First-principles data

ZrNb2Si2C5 (space group P3m1); HISS; density of states N(E) averaged over approximately EF ± 0.4 eV 0.213 states/eV per atom
InP (space group P63/mmc, hexagonal); HSE06; density of states N(E) averaged over approximately EF ± 0.4 eV 0.235 states/eV per atom
Cu6BiO8 (space group Fm-3m, cubic), neutral V(Cu) defect, 30-atom cell; HSE06; density of states N(E) averaged over approximately EF ± 0.4 eV 0.366 states/eV per atom
ScPtPdIn (space group F-43m, cubic); HSEsol; density of states N(E) averaged over approximately EF ± 0.4 eV 0.374 states/eV per atom
A15 Nb3Ge; HSEsol; density of states N(E) averaged over approximately EF ± 0.4 eV 0.912 states/eV per atom
NiAu7 (space group Fm-3m, cubic), neutral V(Ni) defect, 32-atom cell; HISS (remark: doubtful: the average over energy may be far from the value at the Fermi level itself, and can even change the other way); density of states N(E) averaged over approximately EF ± 0.4 eV 0.265 states/eV per atom
LaCoNiAs2 (space group Cmme, orthorhombic), Si(As) defect (4-fold site), 1 in 12; HSE12s; density of states N(E) averaged over approximately EF ± 0.4 eV 0.363 states/eV per atom
Bi2Te3-type In2Te3 (space group R-3m), Ta substituting for In, 12.5% Ta; SCAN; density of states N(E) averaged over approximately EF ± 0.4 eV 0.268 states/eV per atom